Computed values

When SiO2 (P3121, #152) (α-quartz polymorph, expanded under negative hydrostatic pressure) is calculated with RPBE, the negative pressure −P at an average linear strain of 10% is 23.2 GPa, the negative pressure −P at an average linear strain of 12% is 25.3 GPa, the negative pressure −P at an average linear strain of 14% is 26.6 GPa, the negative pressure −P at an average linear strain of 15% is 27.0 GPa and the negative pressure −P at an average linear strain of 15.2% is 27.1 GPa.

When an O atom (of a hydroxyl; neighbours Ga at 1.95 Å (which has 5 O), Ga at 1.96 Å (5 O); H at 0.975 Å; 0.98 Å from the defect) at interstitial H (charge +1; as a hydroxyl; nearest metals Ga at 2.3 Å, Ga at 2.4 Å, Ga at 2.5 Å, Ga at 2.7 Å and Ga at 3.1 Å) in amorphous Ga2O3 is calculated with r2SCAN (remark: not checked against measurements; a learned potential made the glass; without the cell's charged background, about 0.2 eV higher per unit of positive charge; with the core hole its sign may differ), the ΔEB(O 1s, initial state) with respect to the pristine-film O average is 0.62 eV and the initial-state ΔBE(O 1s) vs. the same atom without the defect is 0.79 eV.

We ran ωB97M-V/C-PCM//B3LYP-D4 on the breaking of the silicon-silicon bond in Si(SiH3)F2-SiH3 (a molecular model of silicon) by HF under aqueous conditions (plus 2 explicit H2O, etchant conc. 1 M, proceeding associatively) (remark: this method missed its lab check) and found that its Gibbs free energy of activation ΔG‡ at 25 °C for the greatest climb from the reactants or any previously reached minimum is 107.9 kJ/mol and its log10 of the pseudo-first-order Eyring rate constant per bond in s⁻¹ at 25 °C and 1 mol/L etchant is -6.1.

We ran ωB97X-D3(BJ) on MoO2F2 + BCl3 → MoO(BCl2O)ClF2 (addition, gas phase) and found that its Hirshfeld charge on Mo in the product is 1.00 e and its Hirshfeld charge on B in the product is 0.21 e.

When the 13 O atoms (those within 4 Å of the defect) at an O vacancy (charge 0; the missing O was bonded to 1 In, 1 Ga and 2 Zn; nearest metals Zn at 1.7 Å, In at 1.7 Å, Ga at 2.0 Å, Zn at 2.4 Å and Zn at 3.5 Å) in amorphous phase of In-Ga-Zn-O with 2:1:3 cation stoichiometry is calculated with r2SCAN (remark: not checked against measurements; a learned potential made the glass; it may ionize in a larger cell; includes a lasting rearrangement of the glass), the mean O 1s ΔBE (initial state, same atoms, defective minus defect-free) is -0.08 eV.

When vacancy-compensated N-doped tetragonal ZrO2 (P42/nmc), with N on 6.25% of anion sites and vacancies on 3.12% of O sites (Zr32O58N4 periodic cell, no epitaxial constraint, relaxed lattice) is calculated with LDA (remark: the same calculation in r2SCAN+rVV10 missed its lab check; the polar phase is strongly distorted; a more distorted form of the stress-free polar phase is lower), the energy referenced to the polar Pca21 structure is -37.8 meV per formula unit.

When the aqueous half-reaction [RuOF4(HF)] + 2 e⁻ ⇌ [RuF5(OH)]²⁻ is calculated with r²SCAN-D4/SMD//B3LYP-D4 with no outer waters and a literature proton hydration energy (remark: the same calculation in ωB97M-V/SMD missed its lab check; the method's mean absolute error on like measurements is 0.26 V), the standard reduction potential vs. SHE is 1.62 V.

We ran r²SCAN+rVV10//rev-vdW-DF2 on Ru(dmbd)(CO)3 adsorbed on Ru(0001) precovered with 10.1 H per nm² (1.59 nm² cell, dmbd: 2,3-dimethylbutadiene) (remark: the same calculation in rev-vdW-DF2 missed its lab check on clean surfaces; a ligand is bound by another atom than usual; an adsorbed state may be short-lived; the search may have missed a lower arrangement of the layer) and found that its change in adsorption energy relative to the clean surface (positive = weaker binding) is 0.75 eV.

We ran r²SCAN-D4//rev-vdW-DF2 on the sublimation Sn(Me)3(OH)(s) → Sn(Me)3(OH)(g) (chain structure, space group P21, an ordered model of a disordered crystal) (remark: the same calculation in rev-vdW-DF2 missed its lab check on differences between like compounds) and found that its static sublimation energy without vibrational contributions is 98.6 kJ/mol, its enthalpy change on sublimation at 298 K is 90.8 kJ/mol and its D4 dispersion correction to the static sublimation energy is 31.8 kJ/mol.

We ran DD-PBE0 on HSE06 geometries on substitutional Au in Si (charge +1, spin 1, about Cs symmetry, nucleus: Si with 3 Si at 2.34 to 2.35 Å and 1 Au at 2.44 Å, 2.44 Å from the atom with the most spin) (remark: the ground state is unsure; the isotropic part lacks core polarization) and found that its A_iso(²⁹Si) is -36.6 MHz and its b(²⁹Si) (A∥ = a + 2b) is -15.2 MHz.

When [ScF6]³⁻ dissolved in water (octahedral structure, 2S + 1 = 1) is calculated with B3LYP-D4/C-PCM with 12 explicit outer waters, the average bond distance r(Sc–F) is 2.041 Å, the hydrogen-bond number NHB (donor: solute, acceptor: outer waters) is 0.00 and the number of hydrogen bonds accepted from outer-sphere water molecules is 11.

We ran HSE06-D3(BJ)//r²SCAN+rVV10 on the reaction Al* + 3 F* + SiH4(g) → Al vacancy + AlHF2(g) + SiH3F(g) at a top Al atom (originally bonded to 5 F) on α-AlF3(01-12) at its fivefold site (1.92 nm² cell) (remark: r2SCAN+rVV10 missed its lab check on which materials etch) and found that its overall reaction energy per atom removed is 5.68 eV.

When SiCl3OH on CsCl-structured RuSi(110), mixed Ru/Si termination is calculated with rev-vdW-DF2 (remark: this method missed its lab check), the energy of adsorption (negative = exothermic) is -0.57 eV and the formation energy with H2O(g), SiH4(g), HCl(g) and H2(g) as reference species is -3.85 eV.

When an isolated Mg⁰–Ag⁰ atom pair (lowest electronic state found, interaction energy divided by the bare nuclear Coulomb repulsion) is calculated with scalar-relativistic r²SCAN (remark: not checked against measurements), the Coulomb screening factor for atoms 0.2 Å apart is 0.252, the Coulomb screening factor for atoms 0.25 Å apart is 0.193, the Coulomb screening factor for atoms 0.3 Å apart is 0.152, the Coulomb screening factor for atoms 0.35 Å apart is 0.124, the Coulomb screening factor for atoms 0.4 Å apart is 0.101 and the Coulomb screening factor for atoms 0.45 Å apart is 0.0822.

When an O atom (bonded to 2 In and 1 Zn; 2.84 Å from the defect) at interstitial H (charge -1; as H on metal; nearest metals Zn at 1.7 Å, In at 1.8 Å, In at 3.1 Å, Zn at 3.1 Å and In at 3.3 Å) in amorphous indium zinc oxide with an atomic In:Zn ratio of 1:1 is calculated with r2SCAN (remark: not checked against measurements; a learned potential made the glass; usually not the lowest form at this charge; includes a lasting rearrangement of the glass; without the cell's charged background, about 0.2 eV higher per unit of positive charge; with the core hole its sign may differ), the ΔEB(O 1s, initial state) with respect to the pristine-film O average is -0.50 eV and the initial-state ΔBE(O 1s) vs. the same atom without the defect is 0.20 eV.

We ran harmonic transition-state theory on RPBE//rev-vdW-DF2 on the reaction SiCl4* → SiCl3* + Cl* on Si-terminated tetragonal MoSi2(112) precovered with 3.2 CH per nm² (A = 1.24 nm²) (remark: the saddle is mainly another motion than the bond's breaking) and found that its log10 of the reverse rate constant in s⁻¹ at 300 °C, per site at unit coverages is -7.5 and its log10 of the probability of reaction per impinging gas molecule at 300 °C, provided the layer does not block it is -11.0.

When a Ga atom (bonded to 4 O; 3.96 Å from the defect) at interstitial H (charge +1; as a hydroxyl; nearest metals In at 2.7 Å, In at 2.7 Å, Ga at 2.9 Å, In at 3.6 Å and Ga at 4.0 Å) in low-density a-InGaZnO4 (ρ = 5.53 g/cm³) is calculated with LAK on r²SCAN geometries (remark: such values missed their lab check; a learned potential made the glass; the sign means little, as η is near 1), the ⁷¹Ga quadrupole coupling constant (C_Q) is 18.1 MHz.

We ran PBEsol ΔSCF on r²SCAN+rVV10 geometries on a surface O atom (bonded to Zn, and to Sn of the adsorbate; accepting an H bond from O; 0.5 Å above the adsorbate-free surface's top heavy atom) beside the adsorbed product of the step O-H* + Sn(NMe2)4 → O-Sn(NMe2)3* + HNMe2 on hydroxyl-terminated wurtzite ZnO(0001) with bridging OH at a surface density of 5.6 nm⁻² (adsorption density 0.92 nm⁻²) (remark: its lab check passed, but had no case like this; the slab has an unscreened polarization field; the slab's own field lowers the top's lines by roughly 0.2 eV against the substrate's; the product may have lower forms) and found that its O 1s core-electron binding energy (CEBE) from the adsorbate-free substrate's vacuum level on a scale anchored to one measured line is 532.43 eV and its ΔBE(O 1s) vs. the substrate peak is -1.09 eV.

We ran optB88-vdW//rev-vdW-DF2 on the reaction HMe-amd* → Me-amd* + H* on Si-terminated NiSi2(111) (HMe-amd: N,N'-dimethylacetamidine, Me-amd: N,N'-dimethylacetamidinate) (remark: not checked against measurements) and found that its reaction energy E_rxn, non-interacting separate adsorbates is -0.41 eV.

We ran RPBE//rev-vdW-DF2 on *CH3N(CH)CH3 → *N(CH3)2 + *CH on the Al-terminated (110) facet of Al3Ti and found that its energy barrier for the surface reaction from the adsorbed initial state is 0.56 eV.

We ran CCSD(T)//ωB97X-D3(BJ) on the splitting of a free BHF2 molecule into neutral BHF and F fragments (remark: not checked against measurements) and found that its ΔE_diss(0 K) is 7.41 eV.

We ran r²SCAN + Boltzmann transport with a constant mean free path on HfMo2 (Fd-3m, #227) (r2SCAN-relaxed structure) (remark: this method missed its lab check; the bands' parts of the mean Hall coefficient nearly cancel, so unequal scattering could change even its sign) and found that its ordinary low-field Hall coefficient RH at 295 K (negative for electrons) is 0.043 ×10⁻¹⁰ m³/C.

We ran ωB97M-V//ωB97X-D3(BJ) on the gas-phase dissociative ionization e⁻ + CF2 → CF + F⁺ + 2 e⁻ and found that its Eth (thermochemical, 0 K) is 22.80 eV.

We ran r²SCAN-D4//ωB97X-D3(BJ) on the gas-phase ion-pair formation e⁻ + iPr-amd → CH3CHNC(CH3)NCH(CH3)2⁺ + CH3⁻ + e⁻ (parent molecule: the neutral radical of the N,N'-diisopropylacetamidinato ligand) (remark: not checked against measurements) and found that its Eth (thermochemical, 0 K) is 8.84 eV.